Computed values

BEEF-vdW run on InSeF (C2/m, no. 12), sheet, 1 layer finished: E_vac − E_CBM = 4.46 eV
LDA run on Ga2TiF8 (C2/m, no. 12), (010)-oriented surface, 6.9 Å film finished: E_vac − E_CBM = 4.55 eV
r2SCAN run on Ba2SH2 (P-3m1), (11-20) surface, 8.9 Å film finished: E_vac − E_CBM = 1.33 eV
r2SCAN+D4 run on CdI2 (cadmium iodide), sheet finished: E_vac − E_CBM = 3.75 eV